With r2SCAN+rVV10 with HSE06 band edges, we obtain for a La(0001) (P63/mmc) contact to Lu2SiO5(10-1) (C2/c) (remark: this method failed a lab check: a barrier's change between two metals on one substrate) a Schottky barrier Φ_n of 1.48 eV and a Schottky barrier Φ_p of 5.04 eV.
Calculations on a MgPd(110) (Pm-3m) contact to Cu2GeS3(010) (Cc) with r2SCAN+rVV10 with HSE06 band edges (remark: this method failed a lab check: a barrier's change between two metals on one substrate) yield a Schottky barrier Φ_n of 0.382 eV and a Schottky barrier Φ_p of 0.848 eV.
Calculations on Si(111) with a Gd overlayer with r2SCAN with HSE06 band edges (remark: 4f levels left out) yield a Schottky barrier Φ_n of 0.300 eV and a Schottky barrier Φ_p of 0.819 eV. In experiments on Gd on Si, the Schottky barrier for electrons is 0.37 eV (n-type; contact is a silicide of the listed metal).
Calculations on I4/mcm Nb5Si3(110) on I-42m NiSi3P4(102) with r2SCAN+rVV10 with HSE06 band edges (remark: this method failed a lab check: a barrier's change between two metals on one substrate) yield a Schottky barrier Φ_n of 0.392 eV and a Schottky barrier Φ_p of 0.521 eV.
Calculations on a Cu(100) (Fm-3m) contact to Nd2O2Te(103) (I4/mmm) with r2SCAN+rVV10 with HSE06 band edges (remark: this method failed a lab check: a barrier's change between two metals on one substrate; 4f levels left out) yield a Schottky barrier Φ_n of 0.913 eV and a Schottky barrier Φ_p of 1.26 eV.
With r2SCAN+rVV10 with HSE06 band edges, we obtain for a Ta(110) (Im-3m) contact to BaMoO4(001) (I41/a), lattice match 2 (remark: this method failed a lab check: a barrier's change between two metals on one substrate) a Schottky barrier Φ_n of 0.518 eV and a Schottky barrier Φ_p of 5.01 eV.
Calculations on Fm-3m Co2FeAl(111) on Pmn21 Ag3PSe4(010) with r2SCAN+rVV10 with HSE06 band edges (remark: this method failed a lab check: a barrier's change between two metals on one substrate) yield a Schottky barrier Φ_n of 0.812 eV and a Schottky barrier Φ_p of 0.516 eV.
Calculations on a Mg(0001) (P63/mmc) contact to Ga2AsP(112) (P-4m2) [zincblende (110)] with r2SCAN+rVV10 with HSE06 band edges (remark: this method failed a lab check: a barrier's change between two metals on one substrate) yield a Schottky barrier Φ_n of 0.854 eV and a Schottky barrier Φ_p of 0.906 eV.